Calculated properties

Task: estimate the SevenNet-l3i5+D3(BJ) (machine-learned potential) result for LiNaRbAsCl$_6$ (R3, rhombohedral).
Answer: bulk modulus 14 GPa

Q: What does DFT (PBEsol) give for Ni$_5$Ti (Cmmm, orthorhombic)?
A: The bulk modulus is 218 GPa.

Task: estimate the DFT-LDA result for NbCoPb (F-43m).
Answer: bulk modulus 168 GPa

Task: estimate the SevenNet-0 (machine-learned potential) result for CoBaSi$_2$ (Pmmn, orthorhombic).
Answer: bulk modulus 64 GPa

Q: What does MACE-MPA-0 (machine-learned potential) give for Bi$_3$Cs$_3$S$_3$Te$_2$Se (Cm, monoclinic)?
A: The bulk modulus is 29 GPa.

Task: estimate the vdW-DF-cx result for Ti3TlC (Pm-3m).
Answer: bulk modulus 156 GPa

Task: estimate the DFT (PBEsol) result for Sr$_3$NBi (Pm$\bar{3}$m, cubic).
Answer: bulk modulus 48 GPa

Task: estimate the PET-OMAD-S (machine-learned potential) result for Pt$_2$La$_5$ (C2/c, monoclinic).
Answer: bulk modulus 53 GPa

Task: estimate the DFT (PBEsol) result for ordered TiIrSi$_{0.5}$Ge$_{0.5}$ (P$\bar{6}$m2, hexagonal).
Answer: bulk modulus 219 GPa

Task: estimate the PET-OMat-S (machine-learned potential) result for Tl2MgSiTe4 (I-42m).
Answer: bulk modulus 20 GPa

Task: estimate the HSE06 hybrid DFT result for AuVZr$_2$N (P4/mmm, tetragonal).
Answer: bulk modulus 188 GPa

Task: estimate the SevenNet-0 (machine-learned potential) result for Ni$_4$TiZrHfAsP$_3$ (Pm, monoclinic).
Answer: bulk modulus 154 GPa

Task: estimate the DFT (PBEsol) result for Sn$_4$Fe (P4/mcc, tetragonal).
Answer: bulk modulus 68 GPa

Task: estimate the r2SCAN meta-GGA result for V3CrAl5 (Imm2) (remark: doubtful).
Answer: bulk modulus 105 GPa

Q: What does SevenNet-l3i5 (machine-learned potential) give for Co$_2$RhIr$_5$Zr$_8$ (Cm, monoclinic)?
A: The bulk modulus is 148 GPa.

Task: estimate the DFT (PBEsol) result for AlGaSiO5 (Cmc21).
Answer: bulk modulus 218 GPa

Task: estimate the r2SCAN meta-GGA result for Zr4FeCu3 (P4/mmm) (remark: doubtful).
Answer: bulk modulus 123 GPa

Q: What does DFT (PBEsol) give for BaPt3 (R-3m)?
A: The bulk modulus is 87 GPa.

Q: What does r2SCAN meta-GGA give for PdNiTi$_2$ (Cmmm, orthorhombic)?
A: The bulk modulus is 168 GPa.

Task: estimate the DFT (PBEsol) result for NaAgC2 (P4/mmm).
Answer: bulk modulus 42 GPa

Task: estimate the r2SCAN meta-GGA result for TaTi$_2$Ge$_2$ (P4/mbm, tetragonal).
Answer: bulk modulus 163 GPa

Q: What does DFT (PBEsol) give for CaO2 (Immm)?
A: The bulk modulus is 99 GPa.

Task: estimate the DFT (PBEsol) result for ordered Cd$_{0.25}$Zn$_{0.75}$Se$_{0.5}$Te$_{0.5}$ (P3m1, trigonal).
Answer: bulk modulus 52 GPa

Q: What does DFT (PBEsol) give for YSiGeTaO$_8$ (I$\bar{4}$m2, tetragonal)?
A: The bulk modulus is 204 GPa.